Cs2HgClBr3 (space group Immm) by LDA -> formation energy -1.61 eV per atom
BeAu2SnS4 (space group No. 82) by optB88-vdW -> formation energy -0.42 eV per atom
MgY3N (space group Pm-3m) by PBEsol -> formation energy -0.79 eV per atom
Cd3Sn2ZnO6 (space group C2) by HSE06 -> formation energy -1.03 eV per atom
Bi4AsPSe3S (space group Cm) by PET-OMAD-S (machine-learned potential) -> formation energy -0.22 eV per atom
LaPbO2Cl (space group No. 107) by PBEsol -> formation energy -2.39 eV per atom
TaNbPt2Zn8 (space group C2/m) by SG4 -> formation energy -0.10 eV per atom
Ti2SSeTe2 (space group P3m1) by LDA -> formation energy -0.86 eV per atom
Sr2TeI2 (space group No. 164) by LDA -> formation energy -1.95 eV per atom
Ti3CoIr2Al6 (space group No. 65) by OFR2 -> formation energy -0.62 eV per atom
InAl2As3 (space group P3m1) by LDA -> formation energy -0.36 eV per atom
ZnWN2 (space group P63/mmc) by SCAN (remark: doubtful: it includes the strain energy of another functional's geometry) -> formation energy -0.36 eV per atom
Zn2Hf2S5O (space group P1) by PBEsol -> formation energy -1.39 eV per atom
Mg2PbGeAs4 (space group No. 82) by SCAN+rVV10 -> formation energy -0.26 eV per atom
In2TeMoO8 (space group Cmmm) by r2SCAN -> formation energy -1.67 eV per atom
Ga3In2N4Sb (space group No. 8) by PBEsol -> formation energy -0.06 eV per atom
ordered TaW0.5Mo0.5C (space group No. 6) by HSE06 (remark: doubtful: it includes the strain energy of another functional's geometry) -> formation energy -0.43 eV per atom
Nd2W2O9 (space group P-1) by PBEsol -> formation energy -2.77 eV per atom
LaAl2In3Te6 (space group No. 8) by PBEsol -> formation energy -0.48 eV per atom
D019 Ti3In (space group P63/mmc) by mBEEF -> formation energy -0.19 eV per atom
ZrPdSi (space group No. 62) by LDA (remark: doubtful: it includes the strain energy of another functional's geometry) -> formation energy -1.08 eV per atom
La4N2S3 (space group C2/c) by rev-vdW-DF2 (remark: doubtful: it includes the strain energy of another functional's geometry) -> formation energy -2.10 eV per atom
Na2LiTaO4 (space group No. 8) by BLYP -> formation energy -2.49 eV per atom
KZnAs (space group No. 129) by LDA -> formation energy -0.46 eV per atom
Zr2Cd (space group P63/mmc) by vdW-DF-cx -> formation energy -0.03 eV per atom
Ba2Al3Sn (space group No. 25) by PET-OMat-S (machine-learned potential) -> formation energy -0.35 eV per atom
ScSn2TaO6 (space group Amm2) by PBEsol -> formation energy -2.42 eV per atom
Zr2TeSe6 (space group No. 12) by vdW-DF-cx (remark: doubtful: it includes the strain energy of another functional's geometry) -> formation energy -0.88 eV per atom
TaNi2In (space group No. 225) by LDA -> formation energy -0.23 eV per atom
Ag4Al (space group No. 12) by r2SCAN -> formation energy -0.03 eV per atom
Ba2AuP (space group R-3m) by PBEsol+D3 -> formation energy -0.82 eV per atom
Sb4S5 (space group No. 4) by optB86b-vdW (remark: doubtful: it includes the strain energy of another functional's geometry) -> formation energy -0.23 eV per atom